{"compound": "cubic NiSi2 (nickel disilicide)", "space_group": "Fm-3m, no. 225", "system": "tin incorporated on the silicon sublattice", "method": "RPBE on r2SCAN geometries", "remark": "not checked against measurements", "solution energy (against bulk Sn and bulk Si) [eV]": 1.18}